Relaxed structures from a DFT study of these cases:
- the reaction Cd* + F* + H(Me2amd)(g) → Cd(Me2amd)* + HF(g) (Me2amd = N,N'-dimethylacetamidinate) at a top Cd atom (originally bonded to 7 F) on CdF2(111)
- the reaction Cd(Me2amd)* + F* → Cd vacancy + CdF(Me2amd)(g) (Me2amd = N,N'-dimethylacetamidinate) at a top Cd atom (originally bonded to 7 F) on CdF2(111)
- the reaction Cd* + 2 F* → Cd vacancy + CdF2(g) at a top Cd atom (originally bonded to 7 F) on CdF2(111)
- the reaction Cd* + 2 F* + H(Me2amd)(g) → Cd vacancy + CdF(Me2amd)(g) + HF(g) (Me2amd = N,N'-dimethylacetamidinate) at a top Cd atom (originally bonded to 7 F) on CdF2(111)
- the etch reaction CdF2(s) + H(Me2amd)(g) → CdF(Me2amd)(g) + HF(g) (Me2amd = N,N'-dimethylacetamidinate) of bulk CdF2 (Fm-3m)
- a top Cd atom (originally bonded to 7 F) carrying 1 Me2amd (the surface has 1 F fewer; Me2amd = N,N'-dimethylacetamidinate) on CdF2(111)

They can include metastable forms and reference structures, such as a clean host or a free molecule. Learned potentials proposed many of the starting structures, and made any amorphous part.

A slab (C4Cd36F71H9N2), relaxed in r2SCAN+rVV10 with the first 24 atoms held:
122
Lattice="13.1402 0 0 6.5701 11.3798 0 0 0 27.5" pbc="T T F"
F 0 -0.001 6.001
F 6.57 0 6.001
F 3.285 1.897 6.001
F 9.856 1.896 6
F 6.569 3.794 6.001
F 13.14 3.795 6.001
F 3.284 5.689 6.001
F 9.854 5.689 6.001
F 6.571 7.588 6.001
F 13.14 7.586 6.001
F 9.855 9.484 6
F 16.425 9.484 6.001
Cd 2.191 0 6.79
Cd 8.761 0 6.79
Cd 5.476 1.897 6.79
Cd 12.045 1.897 6.79
Cd 2.19 3.793 6.79
Cd 8.761 3.793 6.791
Cd 5.476 5.689 6.791
Cd 12.046 5.69 6.79
Cd 8.76 7.586 6.79
Cd 15.331 7.586 6.79
Cd 5.476 9.483 6.79
Cd 12.046 9.483 6.789
F 10.949 0.004 7.56
F 1.097 1.899 7.573
F 7.662 1.899 7.564
F 4.372 3.794 7.569
F 10.945 3.793 7.574
F 7.665 5.691 7.564
F 14.241 5.683 7.57
F 4.382 7.588 7.561
F 10.953 7.584 7.563
F 7.67 9.484 7.56
F 14.237 9.484 7.563
F 10.954 11.374 7.575
F 2.193 0.008 9.118
F 8.754 0.008 9.113
F 5.456 1.914 9.112
F 12.051 1.903 9.118
F 2.193 3.796 9.134
F 8.745 3.793 9.123
F 5.463 5.678 9.114
F 12.071 5.683 9.111
F 8.771 7.587 9.113
F 15.327 7.571 9.114
F 5.478 9.488 9.105
F 12.054 9.468 9.123
Cd 4.371 0.017 9.907
Cd 10.941 0.005 9.869
Cd 1.099 1.903 9.909
Cd 7.65 1.909 9.885
Cd 4.362 3.786 9.922
Cd 10.97 3.794 9.905
Cd 7.67 5.684 9.88
Cd 14.239 5.67 9.921
Cd 4.382 7.59 9.877
Cd 10.969 7.58 9.886
Cd 7.675 9.477 9.869
Cd 14.228 9.484 9.88
F 6.545 0.032 10.642
F 9.896 5.686 10.64
F 6.563 7.574 10.639
F 16.419 9.472 10.639
F 6.567 11.373 10.644
F 3.272 1.902 10.717
F 9.851 1.913 10.66
F 6.525 3.8 10.695
F 13.151 3.787 10.715
F 3.293 5.706 10.693
F 13.171 7.548 10.697
F 9.874 9.489 10.662
F 4.373 0.033 12.247
F 7.652 1.913 12.203
F 14.216 1.872 12.238
F 10.979 3.806 12.243
F 7.745 5.686 12.158
F 4.4 7.621 12.223
F 10.973 7.582 12.205
F 7.665 9.448 12.168
F 14.192 9.549 12.159
F 17.494 11.364 12.17
F 4.295 3.781 12.303
F 14.27 5.603 12.307
Cd 6.545 11.33 12.933
Cd 6.553 0.019 12.986
Cd 9.826 1.91 12.975
Cd 6.573 3.801 13.001
Cd 9.881 5.685 12.985
Cd 3.341 5.787 12.974
Cd 6.625 7.589 12.963
Cd 13.146 7.591 13.002
Cd 9.88 9.465 12.978
Cd 16.4 9.533 12.962
Cd 3.249 1.894 13.108
Cd 13.157 3.76 13.107
F 8.743 0.028 13.783
F 11.947 1.839 13.753
F 5.499 1.905 13.827
F 8.759 3.797 13.793
F 5.68 5.724 13.761
F 12.044 5.709 13.827
F 8.795 7.585 13.784
F 15.259 7.777 13.759
F 5.484 9.498 13.778
F 12.048 9.484 13.793
F 8.748 11.264 13.754
N 1.849 3.15 14.694
H 13.858 1.392 14.755
N 3.001 5.156 15.028
H 17.111 6.979 15.337
C 1.205 2.057 15.452
C 2.422 4.095 15.511
C 3.58 6.154 15.928
H 1.918 1.453 16.019
H 13.569 2.418 16.131
H 4.416 5.748 16.505
H 15.976 6.57 16.611
C 2.361 3.888 17.005
H 2.714 2.893 17.272
H 14.468 3.961 17.352
H 2.951 4.618 17.545

A slab (C4Cd36F71H9N2), relaxed in r2SCAN+rVV10 with the first 24 atoms held:
122
Lattice="13.1402 0 0 6.5701 11.3798 0 0 0 27.5" pbc="T T F"
F 0 -0.001 6.001
F 6.57 0 6.001
F 3.285 1.897 6.001
F 9.856 1.896 6
F 6.569 3.794 6.001
F 13.14 3.795 6.001
F 3.284 5.689 6.001
F 9.854 5.689 6.001
F 6.571 7.588 6.001
F 13.14 7.586 6.001
F 9.855 9.484 6
F 16.425 9.484 6.001
Cd 2.191 0 6.79
Cd 8.761 0 6.79
Cd 5.476 1.897 6.79
Cd 12.045 1.897 6.79
Cd 2.19 3.793 6.79
Cd 8.761 3.793 6.791
Cd 5.476 5.689 6.791
Cd 12.046 5.69 6.79
Cd 8.76 7.586 6.79
Cd 15.331 7.586 6.79
Cd 5.476 9.483 6.79
Cd 12.046 9.483 6.789
F 4.381 0.004 7.563
F 7.669 1.892 7.574
F 14.234 1.898 7.562
F 4.384 3.801 7.57
F 10.948 3.79 7.56
F 7.661 5.69 7.574
F 14.233 5.69 7.562
F 4.385 7.578 7.568
F 10.947 7.589 7.558
F 7.669 9.488 7.575
F 14.234 9.482 7.563
F 17.521 11.376 7.564
F 2.199 0.014 9.123
F 5.469 1.922 9.111
F 12.041 1.887 9.112
F 2.206 3.797 9.114
F 8.753 3.795 9.118
F 5.472 5.69 9.135
F 12.039 5.69 9.106
F 8.753 7.585 9.119
F 15.348 7.582 9.114
F 5.47 9.457 9.111
F 12.04 9.492 9.112
F 15.338 11.366 9.122
Cd 4.377 0.019 9.886
Cd 1.098 1.89 9.88
Cd 7.656 1.912 9.905
Cd 4.396 3.806 9.922
Cd 10.951 3.782 9.869
Cd 7.658 5.69 9.91
Cd 14.232 5.69 9.879
Cd 4.396 7.574 9.922
Cd 10.951 7.598 9.869
Cd 7.655 9.466 9.907
Cd 14.238 9.49 9.879
Cd 17.518 11.36 9.885
F 6.553 0.037 10.64
F 13.154 3.793 10.64
F 9.862 5.689 10.645
F 13.155 7.587 10.638
F 6.555 11.342 10.642
F 3.303 1.942 10.696
F 9.844 1.884 10.66
F 6.572 3.805 10.716
F 16.409 5.689 10.693
F 6.572 7.573 10.718
F 16.443 9.44 10.696
F 9.842 9.496 10.662
F 4.372 0.021 12.205
F 1.06 1.826 12.159
F 7.642 1.915 12.243
F 10.979 3.776 12.17
F 7.695 5.689 12.238
F 14.196 5.69 12.223
F 10.98 7.603 12.168
F 7.64 9.462 12.245
F 14.199 9.555 12.157
F 17.513 11.36 12.204
F 4.436 3.864 12.305
F 4.434 7.517 12.302
Cd 9.911 5.69 12.932
Cd 6.562 0.024 12.985
Cd 3.278 1.899 13.001
Cd 9.859 1.865 12.976
Cd 13.111 3.747 12.963
Cd 16.315 5.691 12.975
Cd 13.111 7.633 12.962
Cd 9.858 9.514 12.976
Cd 16.418 9.481 13.001
Cd 6.562 11.355 12.986
Cd 6.592 3.823 13.105
Cd 6.589 7.554 13.108
F 2.188 0.002 13.794
F 5.46 1.883 13.827
F 12.03 1.866 13.784
F 15.2 3.634 13.761
F 8.862 3.742 13.753
F 12.029 5.69 13.777
F 8.864 7.636 13.751
F 15.198 7.747 13.759
F 12.029 9.513 13.783
F 18.597 9.496 13.827
F 15.328 11.377 13.794
N 6.197 5.69 14.693
H 8.287 5.699 14.747
N 3.884 5.694 15.029
H 14.959 5.712 15.333
C 7.467 5.689 15.448
C 5.092 5.686 15.511
C 15.869 5.692 15.927
H 7.592 4.795 16.065
H 7.584 6.573 16.08
H 15.832 4.789 16.543
H 15.851 6.574 16.573
C 5.306 5.671 17.006
H 5.89 4.797 17.297
H 5.875 6.547 17.318
H 4.373 5.656 17.554

A slab (C4Cd36F71H9N2), relaxed in r2SCAN+rVV10 with the first 24 atoms held:
122
Lattice="13.1402 0 0 6.5701 11.3798 0 0 0 27.5" pbc="T T F"
F 0 -0.001 6.001
F 6.57 0 6.001
F 3.285 1.897 6.001
F 9.856 1.896 6
F 6.569 3.794 6.001
F 13.14 3.795 6.001
F 3.284 5.689 6.001
F 9.854 5.689 6.001
F 6.571 7.588 6.001
F 13.14 7.586 6.001
F 9.855 9.484 6
F 16.425 9.484 6.001
Cd 2.191 0 6.79
Cd 8.761 0 6.79
Cd 5.476 1.897 6.79
Cd 12.045 1.897 6.79
Cd 2.19 3.793 6.79
Cd 8.761 3.793 6.791
Cd 5.476 5.689 6.791
Cd 12.046 5.69 6.79
Cd 8.76 7.586 6.79
Cd 15.331 7.586 6.79
Cd 5.476 9.483 6.79
Cd 12.046 9.483 6.789
F 10.954 0.006 7.574
F 1.096 1.896 7.563
F 7.669 1.896 7.559
F 4.381 3.791 7.562
F 10.953 3.795 7.564
F 7.664 5.687 7.564
F 14.241 5.697 7.57
F 10.945 7.586 7.573
F 17.513 7.586 7.568
F 7.662 9.482 7.565
F 14.237 9.48 7.573
F 10.949 11.376 7.56
F 5.478 1.892 9.105
F 12.055 1.911 9.124
F 8.771 3.792 9.113
F 15.325 3.807 9.114
F 5.461 5.702 9.114
F 12.071 5.695 9.111
F 8.746 7.586 9.122
F 15.335 7.584 9.134
F 12.051 9.477 9.118
F 18.595 9.466 9.112
F 8.754 11.373 9.113
F 15.334 11.372 9.117
Cd 7.675 1.904 9.868
Cd 14.229 1.896 9.881
Cd 4.382 3.79 9.878
Cd 10.97 3.8 9.887
Cd 7.669 5.696 9.879
Cd 14.239 5.709 9.921
Cd 10.971 7.585 9.905
Cd 17.501 7.592 9.925
Cd 7.65 9.471 9.884
Cd 14.238 9.477 9.909
Cd 10.942 11.374 9.87
Cd 17.511 11.364 9.905
F 6.569 0.009 10.644
F 3.28 1.906 10.641
F 6.562 3.807 10.637
F 9.895 5.693 10.639
F 19.684 11.349 10.644
F 9.874 1.892 10.663
F 13.171 3.832 10.7
F 3.291 5.671 10.696
F 6.524 7.58 10.693
F 13.153 7.59 10.714
F 9.852 9.467 10.658
F 16.413 9.48 10.718
F 4.359 0.012 12.172
F 14.194 1.832 12.16
F 7.667 1.937 12.166
F 4.401 3.756 12.224
F 10.972 3.799 12.207
F 7.744 5.694 12.157
F 10.98 7.572 12.24
F 7.652 9.467 12.2
F 14.209 9.507 12.235
F 17.512 11.351 12.249
F 14.27 5.775 12.31
F 17.433 7.594 12.303
Cd 6.551 0.049 12.937
Cd 3.265 1.843 12.962
Cd 9.878 1.918 12.979
Cd 6.624 3.792 12.963
Cd 13.146 3.789 13.005
Cd 3.334 5.583 12.982
Cd 9.881 5.697 12.984
Cd 6.57 7.579 12.998
Cd 9.825 9.467 12.972
Cd 19.695 11.361 12.986
Cd 13.166 7.619 13.109
Cd 16.393 9.497 13.099
F 8.738 0.122 13.756
F 5.486 1.879 13.778
F 12.048 1.897 13.793
F 2.123 3.602 13.761
F 8.794 3.798 13.786
F 5.68 5.655 13.761
F 12.048 5.675 13.825
F 8.757 7.583 13.792
F 5.506 9.475 13.827
F 11.945 9.532 13.75
F 8.745 11.35 13.782
N 15.041 8.273 14.689
H 13.712 9.888 14.807
N 16.173 6.256 15.031
H 3.791 4.356 15.425
C 15.708 7.38 15.493
C 14.376 9.344 15.464
C 3.666 5.305 15.942
H 15.071 10.068 15.896
H 4.658 5.641 16.261
H 13.748 8.937 16.263
H 3.05 5.114 16.824
C 15.903 7.709 16.955
H 16.033 8.776 17.11
H 16.769 7.194 17.358
H 15.03 7.401 17.537

A slab (C4Cd36F71H9N2), relaxed in r2SCAN+rVV10 with the first 24 atoms held:
122
Lattice="13.1402 0 0 6.5701 11.3798 0 0 0 27.5" pbc="T T F"
F 0 -0.001 6.001
F 6.57 0 6.001
F 3.285 1.897 6.001
F 9.856 1.896 6
F 6.569 3.794 6.001
F 13.14 3.795 6.001
F 3.284 5.689 6.001
F 9.854 5.689 6.001
F 6.571 7.588 6.001
F 13.14 7.586 6.001
F 9.855 9.484 6
F 16.425 9.484 6.001
Cd 2.191 0 6.79
Cd 8.761 0 6.79
Cd 5.476 1.897 6.79
Cd 12.045 1.897 6.79
Cd 2.19 3.793 6.79
Cd 8.761 3.793 6.791
Cd 5.476 5.689 6.791
Cd 12.046 5.69 6.79
Cd 8.76 7.586 6.79
Cd 15.331 7.586 6.79
Cd 5.476 9.483 6.79
Cd 12.046 9.483 6.789
F 4.379 0 7.557
F 10.955 0.012 7.58
F 7.666 1.891 7.563
F 14.235 1.902 7.561
F 4.384 3.782 7.581
F 10.949 3.793 7.557
F 7.658 5.685 7.562
F 14.248 5.7 7.579
F 10.945 7.587 7.552
F 17.51 7.586 7.569
F 7.66 9.488 7.563
F 14.247 9.473 7.577
F 2.189 0.013 9.109
F 5.491 1.866 9.13
F 12.061 1.928 9.13
F 8.758 3.782 9.111
F 15.331 3.808 9.124
F 5.443 5.707 9.115
F 12.067 5.686 9.101
F 8.739 7.586 9.098
F 12.069 9.488 9.101
F 18.582 9.467 9.115
F 15.331 11.364 9.123
F 15.345 7.588 9.154
Cd 10.93 7.586 9.845
Cd 7.666 1.892 9.88
Cd 14.237 1.902 9.879
Cd 4.371 3.807 9.911
Cd 10.96 3.803 9.875
Cd 7.654 5.69 9.872
Cd 14.258 5.712 9.932
Cd 17.514 7.586 9.938
Cd 7.654 9.483 9.871
Cd 14.257 9.461 9.931
Cd 10.961 11.37 9.874
Cd 17.512 11.367 9.91
F 6.539 3.816 10.634
F 9.871 5.685 10.617
F 13.096 7.586 10.647
F 9.873 9.488 10.614
F 19.68 11.358 10.632
F 3.301 1.907 10.658
F 9.872 1.885 10.657
F 13.18 3.862 10.713
F 6.557 7.587 10.674
F 13.181 11.312 10.714
F 16.414 5.685 10.754
F 16.414 9.49 10.755
F 1.063 1.834 12.148
F 7.633 1.961 12.148
F 10.95 3.809 12.186
F 7.717 5.691 12.154
F 10.851 7.587 12.169
F 7.721 9.484 12.151
F 10.951 11.363 12.185
F 4.384 3.809 12.27
F 4.389 7.585 12.28
F 17.526 11.367 12.269
F 14.267 5.879 12.366
F 14.265 9.294 12.365
Cd 0.024 0.006 12.977
Cd 3.286 1.869 12.96
Cd 9.855 1.925 12.961
Cd 6.592 3.788 12.978
Cd 13.12 3.802 12.986
Cd 9.817 5.679 12.974
Cd 6.611 7.587 13.009
Cd 12.947 7.586 12.954
Cd 9.818 9.495 12.974
Cd 13.119 11.368 12.989
Cd 3.363 5.685 13.116
Cd 16.503 9.49 13.107
F 8.658 0.14 13.674
F 15.231 3.655 13.67
F 2.209 0.008 13.788
F 5.468 1.86 13.775
F 12.038 1.934 13.776
F 8.778 3.788 13.789
F 5.701 5.658 13.813
F 11.977 5.701 13.779
F 8.766 7.586 13.809
F 5.709 9.515 13.81
F 11.977 9.472 13.783
N 16.183 6.425 15.17
N 16.221 8.775 15.169
H 16.004 10.832 15.45
H 2.732 4.383 15.466
C 16.373 7.599 15.77
C 3.13 5.23 16.015
C 16.366 9.971 16.004
H 4.165 4.993 16.293
H 17.411 10.162 16.279
H 15.683 5.324 16.932
H 15.775 9.91 16.922
C 16.752 7.597 17.24
H 4.164 6.701 17.504
H 17.363 8.459 17.486
H 15.86 7.634 17.87

A molecule (C4CdFH9N2), relaxed in r2SCAN+rVV10:
17
C4CdFH9N2
Cd -1.818 1.763 -0.165
F -3.221 3.134 -0.31
N -0.059 0.747 -1.051
C 0.825 0.694 -2.19
C 0.063 -0.057 -0.004
C 1.124 -1.106 0.123
N -0.838 0.134 0.952
C -0.846 -0.653 2.161
H 0.52 1.456 -2.905
H 1.87 0.897 -1.926
H 0.789 -0.271 -2.711
H 0.665 -2.086 0.263
H 1.734 -0.914 1.008
H 1.773 -1.144 -0.748
H 0.08 -0.547 2.741
H -1.666 -0.322 2.795
H -0.994 -1.724 1.967
